Calculated properties

r2SCAN-D4//ωB97X-D3(BJ) gives gaseous ZnMeI (name: iodo(methyl)zinc) (remark: not checked against measurements) an adiabatic ionisation energy of 9.33 eV and an electron affinity (adiabatic) of 0.47 eV.
CCSD(T)//ωB97X-D3(BJ) gives the gas-phase dissociative ionization e⁻ + B(tBu)Cl2 → BCl2 + tBu⁺ + 2 e⁻ (remark: not checked against measurements) a thermodynamic energy threshold E_thr at 0 K of 10.98 eV.
PBE0-D3(BJ) predicts that gaseous Ge(OH)4 has a Ge-L bond length (L bound through O) of 1.750 Å, an intrinsic atomic orbital partial charge on the central germanium of 1.70 e and a q(Ge) of the central atom from Bader analysis of 2.50 e.
ωB97X-D3(BJ) predicts that the gas-phase oxidative addition RhCp + HCl → RhHCpCl has a Hirshfeld atomic charge q(Rh) in the product of 0.31 e.
r2SCAN + T-matrix and Boltzmann transport predicts that a Mg interstitial in 4H-silicon carbide [P63mc] (4H structure, charge state +2, orientationally averaged, electron-phonon scattering not included) (remark: this method missed its lab check on dopants that give free carriers; the defect's scattering is probably a little low) has a kL (300 K, defect conc. 1e17 cm⁻³) of 428 W m-1 K-1, a phonon thermal conductivity at 300 K and a defect density of 1 × 10¹⁸ cm⁻³ of 424 W m-1 K-1, a phononic thermal conductivity at 300 K with 1 × 10¹⁹ defects per cubic centimetre of 388 W m-1 K-1, a phononic thermal conductivity at 300 K with 1 × 10²⁰ defects per cubic centimeter of 271 W m-1 K-1 and a phononic thermal conductivity at 300 K with 1 × 10²¹ defects per cubic centimetre of 133 W m-1 K-1.
r2SCAN+rVV10 gives bulk tetragonal (P42/nmc) ZrO2 (clamped to the polar phase's lattice in its (100) plane, pseudocubic indices, fourfold axis in the plane along the polar phase's long axis) (remark: not checked against measurements) a theoretical VBM–CBM gap of 4.65 eV.
PBEsol on r2SCAN+rVV10 geometries gives anatase TiO2 with 2 Al for Ti and 1 O vacancy in 16 formula units (one quasi-random cell, stress-free, space group P1, the ideal anatase cell's axes a ≤ b) (remark: this method missed its lab check) an a-axis high-frequency permittivity ε∞ of 6.22, a high-frequency relative permittivity ε∞ in the b direction of 5.99 and an optical permittivity ε∞ along c of 5.73.
optB88-vdW//rev-vdW-DF2 predicts that the reaction of adsorbed MoF5 with adsorbed AlH2 to form adsorbed MoF4 and AlH2F on Mo(110) (remark: the same calculation in rev-vdW-DF2 missed its lab check) has an energy barrier measured from the isolated adsorbed reactants of 0.25 eV.
hybrid DFT (HSE06) predicts that C substituting for Sn in rutile tin dioxide [P42/mnm] (charge-neutral defect, C relaxed from the lattice site to an interstitial-like position next to a vacancy) has an interatomic distance between C and the 6th nearest of the oxygen atoms neighboring it or its starting position of 3.05 Å and a longitudinal spring constant between carbon and its 6th nearest oxygen atom among the neighbors of its relaxed and initial positions of -0.6 eV/Å².
LC-ωPBE-D3(BJ)/SMD//B3LYP-D4 gives the cleavage of the Y–O bond by H2O2 (O–O bond retained) in water for the Y(OH)F(H2O)-OY(OH)2(H2O) cluster model of Y2O3 (3 additional explicit H₂O, etchant at 1 mol L⁻¹, path starting with binding of the new group at the metal center) (remark: this method missed its lab check; the metal has fewer neighbors than in many solids, so may react far more easily than its film; the metal may hold too few waters; ωB97M-V's barriers on metals are below measured ones; forms with a further bridge, which can be much lower, were left out) a Gibbs free energy of activation ΔG‡ at 25 °C for the greatest climb from the reactants or any previously reached minimum of 36.2 kJ/mol and a lg(k/s⁻¹) per bond from Eyring theory at 25 °C and c(etchant) = 1 mol/L of 6.4.
rev-vdW-DF2//r2SCAN+rVV10 gives SiH(NMe2)3 adsorbed on bare amorphous InGaZnO4 (coverage 0.86 per nm², reacted: split into SiC6H18N3 (on O and Zn) and H (on Ga), 1 Si-H bond opened) (remark: not checked against measurements; one small patch, and a learned potential made the glass; other products may be lower) a ΔE_ads, reactive, from the gas phase (exothermic < 0) of -2.70 eV.
harmonic transition-state theory on rev-vdW-DF2 predicts that the elementary step CH3N(CH3)CH2C* → CH3N(CH3)CHC* + H* at the Al/Ni-terminated (110) surface of NiAl (remark: this method missed its lab check on barriers) has a log10 of the forward rate constant in s⁻¹ at 200 °C of 6.3, a log10 of the forward rate constant in s⁻¹ at 300 °C of 7.5, a log10 of the forward rate constant in s⁻¹ at 400 °C of 8.3 and a base-10 logarithm of the per-site reverse rate constant in s⁻¹ at 300 °C and unit coverages of 6.3.
HISS gives near-interfacial V_O in an amorphous SiO2/InGaZnO4 bilayer, both layers amorphous (1.2 Å into the amorphous InGaZnO4 from interface 2, total charge +2, reaction: H in the O vacancy + H on a nearby anion → the vacancy + H2) (remark: one path at one site in one model; the bonds that change differ from those named; an end point may not be fully relaxed; may include a change elsewhere in the stack; more than one step, with one saddle converged; the path dips below its end; not checked against measurements) a reverse energy barrier of 0.76 eV.
DFT (r2SCAN) predicts that the 12 non-hydroxyl O atoms (those within 4 Å of the defect) at interstitial H (charge -1; as a hydroxyl; nearest metals Ga at 2.5 Å, Ga at 2.5 Å, Ga at 2.8 Å, Ga at 3.0 Å and Ga at 3.0 Å) in amorphous Ga2O3 (remark: not checked against measurements; a learned potential made the glass; metals trap two of the electrons, and in HSE06 such forms are almost never as stable as charge +1; includes a lasting rearrangement of the glass; without the cell's charged background, about 0.2 eV higher per unit of positive charge) has a mean initial-state chemical shift in O 1s binding energy with respect to the same sites in the defect-free host of -0.16 eV.
LDA on r2SCAN geometries predicts that shear displacement by [0001] across the (10-10) plane in ZnO (zinc oxide) [P63mc] (slip between atomic layers separated by 1.87 Å) (remark: not checked against measurements; a relaxation didn't converge; the crystal came apart on this path, so it's no barrier to slip) has an unstable SFE with out-of-plane relaxation only of 2780 mJ/m².
DFT (r2SCAN) predicts that a Hf vacancy defect in hafnon (hafnium silicate) (μ_tot(q = -3) = 1 μB, μ_tot(q = -4) = 0 μB) (remark: one charge is never the lowest (negative U); less sure for a partly filled level) has an offset ΔQ of the potential energy curve minima for charge states -3 and -4 of 1.49 amu^½ Å and a maximum atomic displacement between charge states -3 and -4 of 0.05 Å.